Simulation summary

harmonic transition-state theory on r²SCAN+rVV10//rev-vdW-DF2 gives CO* -> C* + O* on Si-terminated NbSi2(10-12) (remark: the same calculation in rev-vdW-DF2 missed its lab check on barriers; the surface itself rearranges) a log10 of the backward rate constant in site⁻¹ s⁻¹ at 300 °C and unit coverages of -6.3. harmonic transition-state theory on RPBE//rev-vdW-DF2 predicts that SiF3I(a) → SiF2I(a) + F(a) on NiSi(111)-Ni/Si (remark: only an estimate, as no saddle converged) has a log10 of the backward rate constant in site⁻¹ s⁻¹ at 300 °C and unit coverages of -3.5 and a log10 of the reaction probability per gas-surface collision at 300 °C of -12.7. harmonic transition-state theory on rev-vdW-DF2 gives NH3* + F* → NH2* + HF* on Mo(110) (7.1 F/nm² precoverage) (1.12 nm² cell) (remark: this method missed its lab check on clean surfaces' barriers; the layer rearranges into a higher form than its reference, and a lower one may exist; an adsorbed state may be short-lived) a log10 of the backward rate constant in site⁻¹ s⁻¹ at 300 °C and unit coverages of 12.3. harmonic transition-state theory on r²SCAN+rVV10//rev-vdW-DF2 gives NH3* + Br* → NH2* + HBr* on Si-terminated tetragonal MoSi2(112) (remark: the same calculation in rev-vdW-DF2 missed its lab check on barriers) a log10 of the backward rate constant in site⁻¹ s⁻¹ at 300 °C and unit coverages of 12.2. harmonic transition-state theory on optB88-vdW//rev-vdW-DF2 predicts that the dissociation of Mo((CH3)3CNH)(NH)* into Mo(NH)* and (CH3)3CNH* on Mo/N-terminated β-Mo2N(001) (remark: the same calculation in rev-vdW-DF2 missed its lab check on barriers; the program warned about an electronic state; no saddle was found on the path) has a log10 of the backward rate constant in site⁻¹ s⁻¹ at 300 °C and unit coverages of 12.7. harmonic transition-state theory on RPBE//rev-vdW-DF2 predicts that the elementary step TaHCl4* + * → TaCl4* + H* on Al3Ta(110) with Al termination (remark: the program warned about an electronic state) has a log10 of the backward rate constant in site⁻¹ s⁻¹ at 300 °C and unit coverages of 8.4. harmonic transition-state theory on rev-vdW-DF2 gives the reaction Al(CH3)3Cl* + Cu* → Al(CH3)2Cl* + Cu(CH3)* on Cu(111) (remark: this method missed its lab check on barriers; the saddle is only one stage's, and another may be higher; a lower minimum than the products' lies just after the saddle; DFT didn't follow the whole path) a log10 of the backward rate constant in site⁻¹ s⁻¹ at 300 °C and unit coverages of 7.1. harmonic transition-state theory on rev-vdW-DF2 predicts that the surface reaction Ir(CH2CHCH2)(CO)3* + H* ⟶ Ir(CO)3* + CH3CHCH2* on the Ir(211) slab (remark: this method missed its lab check on barriers; only an estimate, as no saddle converged) has a log10 of the backward rate constant in site⁻¹ s⁻¹ at 300 °C and unit coverages of -6.1. harmonic transition-state theory on RPBE//rev-vdW-DF2 gives SiBr2* → SiBr* + Br* on the Si/Ti-terminated C54-TiSi2(131) surface (lattice parameters a < b < c) (remark: a lower minimum than the products' lies just after the saddle; no saddle, as the path falls straight to the products; a reactant or product has no intact minimum) a log10 of the backward rate constant in site⁻¹ s⁻¹ at 300 °C and unit coverages of 13.1. harmonic transition-state theory on RPBE//rev-vdW-DF2 predicts that BHF2(a) → BF2(a) + H(a) on the Ru(0001) facet has a log10 of the backward rate constant in site⁻¹ s⁻¹ at 300 °C and unit coverages of 11.9 and a log10 of the reaction probability per gas-surface collision at 300 °C of -0.1. harmonic transition-state theory on optB88-vdW//rev-vdW-DF2 gives *RuCl(CO) decomposition to *RuCl + *CO over the Al-terminated (100) facet of RuAl already covered by 5.6 I adatoms per nm² (1.07 nm² cell) (remark: the same calculation in rev-vdW-DF2 missed its lab check on clean surfaces' barriers; the surface itself rearranges; the barrier may be too high, as the path starts above the reactants' lowest state; the saddle has no imaginary mode on a rigid slab) a log10 of the backward rate constant in site⁻¹ s⁻¹ at 300 °C and unit coverages of 5.3. harmonic transition-state theory on rev-vdW-DF2 gives the surface reaction N2H4* + F* ⟶ NH2NH* + HF* on the W(110) slab (remark: this method missed its lab check on barriers) a log10 of the backward rate constant in site⁻¹ s⁻¹ at 300 °C and unit coverages of 8.2.